Computed values

| Formula | Symmetry | System | Functional | Remark | Result |
|---|---|---|---|---|---|
| a free-standing (-101) film of 8 cation layers cut from monoclinic (P21/c) Hf0.5Zr0.5O2 | - | Hf and Zr in alternate planes, with 3 HF taken up on each face per 35 Å² cell | r²SCAN+rVV10 | not checked against measurements | mean surface M–(μ_3-OH) distance 2.25 Å; average Bader charge of surface OH bonded to 3 cations -0.67 e; ⟨M–H$_{2}$O⟩ bond length for surface H$_{2}$O on 1 metal center 2.23 Å; average Bader charge per surface H$_{2}$O with 1 cation neighbor 0.05 e |
| the gas-phase ion-pair formation e⁻ + GaMe2(NH2) → GaMe(NH2)⁺ + CH3⁻ + e⁻ | - | - | CCSD(T)//ωB97X-D3(BJ) | not checked against measurements | 0 K thermochemical limit for the reaction 9.57 eV |
| amorphous GaZnO_x (Ga/Zn = 1/1) | - | Ga atom (neighbours O at 1.82, 1.83, 1.83 and 1.88 Å; nearest metal Ga at 3.03 Å; 2.47 Å from the defect) at interstitial H (charge 0; as H on metal; nearest metals Zn at 1.8 Å, Zn at 1.9 Å, Ga at 2.5 Å, Ga at 3.2 Å and Zn at 3.5 Å) | LAK on r²SCAN geometries | a learned potential made the glass; the structure isn't a minimum in HSE06; this form is never the stable one in HSE06 | spin-up minus spin-down s-electron count in the atomic PAW sphere -0.002 electrons; p-orbital spin population in the atom's PAW sphere -0.004 electrons; d-orbital spin population in the atom's PAW sphere -0.001 electrons |
| amorphous In-Zn oxide (In:Zn = 1:3) | - | O atom (bonded to 2 In and 2 Zn; 2.66 Å from the defect) at interstitial H (charge +1; as a hydroxyl; nearest metals Zn at 2.3 Å, In at 2.5 Å, Zn at 2.7 Å, Zn at 2.7 Å and Zn at 2.8 Å) | DFT (r2SCAN) | not checked against measurements; a learned potential made the glass; includes a lasting rearrangement of the glass; without the cell's charged background, about 0.2 eV higher per unit of positive charge; with the core hole its sign may differ | O 1s BE shift (initial state only) vs. mean O BE of the defect-free film 0.09 eV; O 1s binding energy shift in the initial-state approximation, relative to the same atom without the defect -0.02 eV |
| amorphous Si3N4 with 4.3 NH2 and 4.3 NH per nm² | - | (cyclopentadienyl)tris(dimethylamido)hafnium adsorbed on a full inhibitor layer of hexafluoroacetylacetone (enol) (bound by Hhfac + NH2* → C5HO2F6* + NH3; 1.7 per nm²), 1.16 nm² cell | r²SCAN+rVV10 | one patch of a glass that a learned potential made; the slab has a lower form | shortest distance from the molecule's H to an inhibitor's F 2.44 Å; height of the precursor Hf atom above the topmost heavy atom of the undisturbed layer 1.9 Å; q$_{Bader}$ of the adsorbed molecule 0.06 e |
| bare TiN(100) slab | - | reaction [CH3O]* + Ru(tmm)(CO)3 → [CH3O]Ru(tmm)(CO)2* + CO (Ru(tmm)(CO)3 = tricarbonyl(trimethylenemethane)ruthenium) at a full inhibitor layer of trimethoxy(propyl)silane (bound by Si(nPr)(OMe)3 → SiC5H13O2* + CH3O*; 1.7 per nm²), less one molecule per cell,, at a gas pressure of 10 Pa, in a 1.78 nm² simulation cell | transition-state theory on optB88-vdW//r²SCAN+rVV10 | not checked against measurements; a spectator ligand has slipped on or left its metal; from a constrained structure, not a true saddle; with estimated vibrations | log10(r$_{net}$ / s⁻¹) per site at 150 °C, competing reactions neglected -9.0; log10(r$_{net}$ / s⁻¹) per site at 250 °C, competing reactions neglected -5.3; log10(r$_{net}$ / s⁻¹) per site at 350 °C, competing reactions neglected -4.7 |
| H_O (one H on an O site) in amorphous In-Ga-Zn oxide with In:Ga:Zn = 2:1:3 | - | - | DFT (r2SCAN) | a learned potential made the glass; not checked against measurements | standard deviation over sites of the reaction energy per H for filling the vacancy from H$_{2}$ gas, charge state 0 empty and +1 filled, Fermi level at the CBM 0.45 eV; standard deviation over sites of the reaction energy per H for filling the vacancy from H$_{2}$ gas, charge state +2 empty and +1 filled, Fermi level at the CBM 0.41 eV |
| single nickel atom adsorbed on the silicon-terminated (101) face of NiSi in the MnP structure | - | lowest-energy surface reconstruction found within the (1×1) cell | DFT-PBEsol | the same calculation in r2SCAN missed its lab check on pure metals' adatoms; may depend on the cell's size; this form of the face wouldn't be stable in equilibrium | migration energy along [010] 0.69 eV; transition-state energy above the lowest-lying metastable state on the migration path along [010] 0.45 eV; E$_{m}$ (⊥ [010]) 1.44 eV |
| free-standing monolayer h-BN with a single B vacancy, at 6% biaxial tension | - | sheet supercell, N$_{atoms}$ = 71 | r²SCAN+rVV10 | - | highest occupied level relative to vacuum -6.23 eV; E$_{LUMO}$ − E$_{vac}$ -4.73 eV |
| diamond cubic silicon | - | C–F defect pair ($\mathrm{C_{i}}$–$\mathrm{F_{i}}$), charge 0, spin 1/2, about Cs symmetry, nucleus: Si with 1 C at 1.85 Å and 3 Si at 2.34 to 2.46 Å, 1.85 Å from the atom with the most spin | hybrid DFT (HSE06) | sensitive to the k-mesh | integrated spin magnetization in the atom's Voronoi volume 0.008 electrons; site-projected net spin of s character (PAW sphere) -0.004 electrons; p-orbital spin population in the atom's PAW sphere -0.012 electrons; d-orbital spin population in the atom's PAW sphere 0.011 electrons |
| an isolated pair of neutral He and Pb atoms | - | lowest electronic state found, positive if the Pb end is positive | scalar-relativistic r²SCAN | - | dipole moment at R = 2.4 Å -0.27 D; dipole moment at R = 2.6 Å -0.18 D |
| Li (lithium) | #225 | - | DFT (r2SCAN) | not checked against measurements | specific Sharvin conductance, (001) plane 0.753 ×10¹⁵ S/m²; specific Sharvin conductance, (110) plane 0.797 ×10¹⁵ S/m²; specific Sharvin conductance, (111) plane 0.781 ×10¹⁵ S/m²; orientation-averaged ballistic conductance per unit area 0.779 ×10¹⁵ S/m² |
| transfer of the CH$_{3}$NC(CH$_{3}$)NCH$_{2}$ ligand from adsorbed Ru(CH$_{3}$NC(CH$_{3}$)NCH$_{2}$) to the Ru(0001) surface, giving Ru* and CH$_{3}$NC(CH$_{3}$)NCH$_{2}$* | - | - | harmonic transition-state theory on RPBE//rev-vdW-DF2 | - | log10 of the forward rate constant in s⁻¹ at 200 °C 3.5; log10 of the forward rate constant in s⁻¹ at 300 °C 5.1; log10 of the forward rate constant in s⁻¹ at 400 °C 6.2; log10(k$_{rev}$/s⁻¹) at 300 °C, per site at unit coverages 5.1 |
| hydroxylated wz-ZnO(0001) (5.6 μ-OH nm⁻²) | - | surface O atom (bonded to H and 2 Zn; accepting an H bond from O; 0.1 Å above the adsorbate-free surface's top heavy atom) beside the adsorbed product of the step O-H* + Zr(NMe2)4 → O-Zr(NMe2)3* + HNMe2, coverage 0.92 × 10¹⁴ cm⁻² | r²SCAN ΔSCF on r²SCAN+rVV10 geometries | its lab check passed, but had no case like this; the slab has an unscreened polarization field; the product may have lower forms | O 1s core-level shift from the substrate line (final-state part only) 0.97 eV |
| Mo (molybdenum) | #229 | F-O pair (F off-centre on a vacant Mo site and interstitial O), supercell, N$_{sites}$ = 108 | RPBE on rescaled r²SCAN geometries | not checked against measurements; may include binding to the vacancy beside F; the interaction reaches far, so further shells and periodic images may matter | maximum binding energy among the configurations examined (attraction positive) 2.461 eV |
| elementary step CH$_{3}$CH$_{2}$CH$_{2}$* → CH$_{3}$CHCH$_{2}$* + H* on the Ni-terminated (100) surface of δ-Ni$_{2}$Si (axes b < a < c) | - | - | r²SCAN+rVV10//rev-vdW-DF2 | not checked against measurements | Δ$_{r}$E for separately adsorbed species -0.26 eV |